Simulation summary

Crystal & Space group & Case & Functional & Theoretical band gap [eV] \\
\hline
monoclinic Bi$_2$STeI$_2$ & #6 & - & GW (G0W0 from PBEsol) & 1.90 \\
orthorhombic Ti$_3$Se (titanium selenide) & #63 & (010)-oriented surface, t$_{film}$ = 4.7 Å & r2SCAN & 0.00 \\
orthorhombic LaCuO$_3$ (lanthanum copper oxide) & #40 & - & vdW-DF3-opt1 & 1.06 \\
hexagonal Ca$_3$SeC$_3$(11$\bar{2}$0) surface & #187 & t$_{film}$ = 10.1 Å & HSE06 & 1.21 \\
monoclinic Au-Sn-Bi compound Au$_4$Sn$_2$Bi$_3$(010) surface & #12 & t$_{film}$ = 6.3 Å & HSE06 & 0.00 \\
monoclinic Ca$_3$Au$_4$Ge$_2$ (calcium gold germanide) & #12 & - & r2SCAN+SOC & 0.00 \\
monoclinic InTaOBr$_4$ & #5 & isolated sheet, 4-layer & HSEsol+SOC & 1.48 \\
monoclinic ScSbSe$_2$Te & #8 & - & HISS+SOC & 1.26 \\
tetragonal Hf-Ta-Al compound HfTa$_2$Al$_2$(101) surface & #127 & t$_{film}$ = 10.8 Å & HISS & 0.00 \\
rubidium potassium iodide (RbK2I3) & No. 164 & - & HSE06 & 4.84 \\
tetragonal BaAgSF(100) surface & #129 & t$_{film}$ = 12.6 Å & HSE06 & 2.37 \\
trigonal ordered Hg$_{0.25}$Zn$_{0.75}$Se(11$\bar{2}$0) surface & #156 & t$_{film}$ = 8.1 Å & HSE06 & 2.40 \\
tetragonal Y-Ni-Sn compound YNi$_4$Sn$_6$ & #121 & - & HSE12s & 0.00 \\
trigonal Au-Pd-In-Sn compound AuPd$_2$InSn$_2$ & #164 & - & PBEsol & 0.00 \\
SrNiAl2 & Cmcm & (110) surface, 7.7 Å film & HISS & 0.00 \\
hexagonal NaGeP(10$\bar{1}$0) surface & #186 & t$_{film}$ = 12.5 Å & HSE06 & 0.50 \\
monoclinic MgZn$_3$S$_2$TeSe & #6 & - & GW (G0W0 from r2SCAN) & 2.54 \\
monoclinic Ti$_3$MnO$_8$ (titanium manganese oxide) & #8 & - & LDA & 0.74 \\
Sr-Cu compound SrCu & - & (11$\bar{2}$0)-oriented film, ~8 Å thick, outermost Cu replaced by Au & HSEsol & 0.00 \\
tetragonal Hf$_2$IrSi$_2$ (hafnium iridium silicide) & #127 & (100)-oriented surface, t$_{film}$ = 6.2 Å & PBEsol & 0.00 \\
VMo4 & C2/m & (100) surface, 18.9 Å film & HSE06 & 0.00 \\
monoclinic Sn$_6$Se$_5$ (tin selenide) & #12 & - & r2SCAN & 0.00 \\
LaAg2Sn2 & I4/mmm & (100) surface, 6.8 Å film & HSE12 & 0.00 \\
Ba4Sr2Ca3 & C2/m & (001) surface, 9.9 Å film & HSE06 & 0.00 \\